Calculated properties

ordered Sr₀.₇₅Ca₀.₂₅S (P4/mmm, tetragonal), S-site P (P_S) (next to 6 Sr), on 1 of 16 sublattice sites by r2SCAN -> total spin moment per cell 1 μ_B, largest local spin magnetic moment μ_spin 0.628 μ_B
Heusler NbRu₂Al by LDA -> N(E) within ~0.4 eV of EF 0.133 states/eV per atom